| compound | case | theory | remark | result |
|---|---|---|---|---|
| an O vacancy near the interface of amorphous SiO2 on β-Ga2O3(-201) | 4.2 Å into the amorphous SiO2 from interface 2, at a site bonded to 2 Si | HISS | one site in one model; the same calculation in HSE06 missed its lab check | effective correlation energy U for defect charge q = +1 0.54 eV |
| amorphous ternary oxide containing gallium and zinc in a mole ratio of 1 to 1 | O atom (neighbours Ga at 1.88 Å (which has 4 O), Zn at 1.94 Å (4 O), Zn at 1.95 Å (4 O), Ga at 2.32 Å (5 O)), defect-free quenched configuration #5, spectral broadening 1 eV, measured ZnO peak used as the energy calibration standard | r2SCAN with half a core hole | such values missed their lab check; a learned potential made the glass | O K-edge absorption threshold (taken at a cross-section of 0.25 Mb) 532.44 eV; center of gravity of the O K-edge absorption from 528 to 548 eV 539.16 eV; oxygen K-edge absorption peak energy (1st of 3 peaks) 534.5 eV; absorption peak position E<sub>peak</sub> at the O K edge (peak 2 of 3) 540.5 eV; photon energy at the 3rd of 3 O K-edge absorption maxima 543.1 eV |
| Si(100)-(2×1), with one Cl on each dimer atom | etch step Cl2(g) → Cl (held as an anion, near the surface but with no covalent bond to it) + Cl (on the site's own Si and its neighbour Si), with the surface's Si-Si parted (the first reaction of Cl2 near the Si-Ge back bond of (*Ge)(*Si)(*SiCl)SiCl; Ge in place of one of the site's Si neighbours), 1.18 nm² cell | HSE06-D3(BJ)//r2SCAN+rVV10 | r2SCAN+rVV10 missed its lab check on barriers; another bond may react more easily | activation energy from the adsorbed state 0.82 eV; E(TS) − E(separated reactants) 0.63 eV; reverse barrier 0.64 eV; ΔE‡_overall (maximum of E<sub>j</sub> − E<sub>i</sub> with state j after state i) 0.82 eV |
| 3C-SiC(001)-2×1, otherwise covered with H | reaction C2H4(g) → C2H4* (addition to dangling bonds; one C atom bonds to the bare site) at a bare Si atom, adjacent Si-H group, surface supercell of 1.52 nm² | ωB97M-V//r2SCAN+rVV10 | r2SCAN+rVV10 missed its lab check on barriers | activation energy from the adsorbed state 0.11 eV; apparent activation energy (TS relative to the separated reactants) -0.14 eV; reverse barrier 0.75 eV; overall barrier height, largest energy difference between any state and a later, higher one 0.11 eV |
| third saddle point in the aqueous-phase reaction of OH⁻ with the Si-Si bond of SiH(SiH<sub>3</sub>)<sub>2</sub>-SiH<sub>3</sub> (Si cluster model) | 1 further explicit water, etchant at 1 mol/L, associative path; at this point: H transfer | B3LYP-D4/C-PCM | - | length of the Si–Si bond to the leaving group 4.013 Å; imaginary frequency magnitude 1020 cm-1 |
| Pca2₁ ZrO<sub>2</sub> with 12.5% Gd on cation sites, compensated by vacancies on 3.12% of O sites | coherent with the (001) plane of the polar phase at +2% biaxial strain, in its own most stable orientation, one SQS supercell (Zr<sub>28</sub>Gd<sub>4</sub>O<sub>62</sub>) | r2SCAN+rVV10 | not checked against measurements; a more distorted form of the stress-free polar phase is lower | relative energy with respect to the ferroelectric Pca2_1 film -16.8 meV per formula unit |
| a-SiO<sub>2</sub> (1.4 free OH nm⁻²) | etch step (*O)Si(OH)3 + H2O(g) → *OH + Si(OH)4(g) (H2O breaking the last Si-O back bond; once the site has reacted with 2 H2O), initial coordination shell of the reacting Si: 4 O at 1.61, 1.63, 1.63 and 1.63 Å, scissile bond 1.63 Å, supercell area 1.45 nm² | r2SCAN+rVV10 | one patch of a glass that a learned potential made; one site of one small amorphous model; the reference surface relaxed to a lower form; the surface is metastable, as it has a lower form | Si-O distance at the transition state (a bond that the reaction forms) 1.78 Å; O-H distance at the transition state (a bond that the reaction forms) 1.26 Å; scissile O–H bond length in the transition structure 1.16 Å; scissile Si–O bond length in the transition structure 1.93 Å; TS imaginary frequency (lower bound) 880 cm-1 |
| 1,5-COD adsorbate on Rh(100) | cod: 1,5-cyclooctadiene | rev-vdW-DF2 | this method missed its lab check on binding energies | free energy of adsorption with harmonic vibrational contributions at 200 °C and 10 Pa -1.05 eV; free energy of adsorption with harmonic vibrational contributions at 300 °C and 10 Pa -0.76 eV; free energy of adsorption with harmonic vibrational contributions at 400 °C and 10 Pa -0.48 eV |
| (C_O + H) near the a-SiO<sub>2</sub>/a-InGaZnO<sub>4</sub> interface (model 2) | z = 3.4 Å into amorphous InGaZnO<sub>4</sub>, with z = 0 at interface 2 | DFT-HSE06 | one site in one model; this method missed its lab check | C-13 A<sub>iso</sub> for the atom with the most unpaired spin in the +2 charge state 89.6 MHz |
| C2 adsorbed on θ-CuAl<sub>2</sub>(101) (Al/Cu-terminated) | - | r2SCAN+rVV10//rev-vdW-DF2 | the same calculation in rev-vdW-DF2 missed its lab check; the surface itself rearranges | reaction energy of formation from gaseous CH<sub>4</sub> and gaseous H<sub>2</sub> 4.49 eV |
| the first transition state in the aqueous cleavage of the Si-Si bond of SiH-Si at a corner of a ten-atom cage cut from silicon and capped with H, as on a (111) face (a cluster model of silicon) by NH2O⁻ | 3 further explicit waters, etchant at 1 mol/L, associative path; at this point: Si-O forms | B3LYP-D4/C-PCM | - | length of the Si–Si bond to the leaving group 2.342 Å; imaginary frequency magnitude 77 cm-1; r(Si–O, forming) 2.523 Å; bond angle between the attacking and departing groups 81 degrees |
| barium and tungsten co-doped Hf<sub>0.5</sub>Zr<sub>0.5</sub>O<sub>2</sub>, antipolar orthorhombic phase (Pbca), at 3.12% and 3.12% of cation sites, respectively | relaxed lattice parameters and positions (zero stress), one Hf<sub>15</sub>Zr<sub>15</sub>BaWO<sub>64</sub> SQS, no configurational averaging | DFT (LDA) | not checked against measurements | shortest pseudocubic lattice parameter 4.987 Å; middle pseudocubic lattice parameter 5.035 Å; largest of the three pseudocubic cell lengths 5.207 Å |